Formula; Symmetry; Case; Method; Remark; Result
NbReS4; P-1; vanadium incorporated on the Nb sublattice, 1/6 substitution; rev-vdW-DF2; doubtful: the cells may differ in a second way, such as a distortion that only some of them made, so their differences needn't come from the stated change; density of states within about 0.4 eV of the Fermi level 0.351 states/eV per atom
HO5PZn2; P-1; Sb incorporated on the Zn sublattice (Sb_Zn) (site 2 of 2), dopant: Sb, 12.5%; GGA-PBEsol; -; "net spin moment of the cell 1 μB; largest spin moment on one atom 0.338 μB"
CoNi5Zn6; Cmmm; (010) slab, 17.4 Å slab; GGA-PBEsol; -; surface energy 1.9 J/m²
Ga3Y; Pm-3m; Ca incorporated on the Y sublattice (Ca_Y), 1/8 substitution; r²SCAN; -; "lattice constant a 4.249 Å; mean distance from the doped site to its 12 nearest neighbours 2.998 Å; change in volume per atom 0.218 %"
Al3As3InP; P3m1; neutral As vacancy (V_As) (site 2 of 3), 32-atom cell, μi = μi(pure element); r2SCAN+D3(BJ)-ATM; -; defect formation energy 4.5 eV
CoFe6; R-3; (11-20) slab, 15.7 Å slab; GGA-PBEsol; -; surface energy 3.1 J/m²
EuRbS2; R-3m; -; HSE; -; largest spin moment on one atom 6.131 μB
AlFeGd3S7; P6_3; -; GGA-PBEsol; -; "calculated widest gap near the Fermi level 0.311 eV; calculated gap between filled and empty levels 0.311 eV"
CSi11; Pmm2; -; M06; doubtful; "calculated widest gap near the Fermi level 0.528 eV; calculated gap between filled and empty levels 0.528 eV"
Ca2NSbZn; P2_1/m; -; MACE-MPA-0 (machine-learned potential); -; elastic Debye temperature 286.5 K
Al2Pd; Fm-3m; Mo incorporated on the Al sublattice (Mo_Al), 1/32 substitution; HSE; -; density of states within about 0.4 eV of the Fermi level 0.340 states/eV per atom
YbZnPb; -; (10-10) film, about 8 Å thick, with Li for the outermost Zn; HSE12; -; calculated band gap 0.0 eV
Pd3Se2; Cmcm; Cl incorporated on the Se sublattice (Cl_Se) (8-fold site), 1/12 substitution; GGA-PBEsol; -; substitution energy 0.5 eV
NiO4V; C2/m; -; HSE; doubtful; calculated band gap 0.9 eV
Y2Co2Zn; P4/mbm; Ag substituting for Zn, 1 in 6; r²SCAN; -; "lattice constant a 6.800 Å; lattice constant c 3.971 Å; mean distance from the doped site to its 4 nearest neighbours 2.872 Å; change in volume per atom 0.571 %"
ordered In0.875Al0.125As; Pmm2; neutral Al on the In site (Al_In) (site 2 of 5), 32-atom cell, μi = μi(pure element); r²SCAN; -; defect formation energy -0.4 eV